Crystal & Space group & Case & Method & Result \\
\hline
Ba4Sc2Hf2O11 & C2 & - & HSE & calculated band gap 4.4 eV \\
KSr₂YTe₄ & No. 65 & - & r2SCAN+rVV10 & formation energy -1.8 eV/atom \\
Ni₅Rh₂O₈ & No. 2 & - & r2SCAN+U & density 6.98 g/cm³; energy above competing phases 93 meV/atom \\
GdAg24Al7F48 & P-1 & - & r²SCAN & formation energy -2.3 eV/atom \\
Mg₄Al₆OS₁₂ & No. 217 & - & r²SCAN & magnetic moment 0.0 μB/atom \\
BaHgTe₂ & No. 14 & (102) face & r2SCAN+rVV10 & ionization potential 5.0 eV \\
KHf2GeTe2 & P63/mmc & - & r2SCAN+rVV10 & shear modulus 34 GPa; Young's modulus 85 GPa \\
LiMnCoSn & F-43m & - & r²SCAN & magnetic moment 0.0 μB/atom \\
NaB₃CN₂ & No. 63 & beryllium replacing boron (Be_B) & r2SCAN, against HSE06's band edges & defect's acceptor level, above the valence-band top 0.43 eV; defect's deepest level, from the nearer band edge 0.43 eV \\
NaYTe₂ & No. 166 & - & r2SCAN+rVV10 & volume 31 Å³/atom \\
PdCu2Zn & P4/mmm & - & r²SCAN & volume 13 Å³/atom \\
RbLiO & No. 64 & - & r2SCAN+rVV10 & shear modulus 24 GPa; Young's modulus 60 GPa \\
BaSr₃Cu₁₂O₁₆ & No. 71 & (001) face & r²SCAN & surface energy 0.7 J/m2 \\
Ba2Sr2GeTe2 & I-4 & - & HSE & calculated band gap 1.2 eV \\
Tl3SbS3 & R3m & - & r2SCAN+rVV10 & formation energy -0.4 eV/atom \\
Mg₃Cr₂O₈ & No. 64 & - & r2SCAN+U & magnetic moment 0.2 μB/atom \\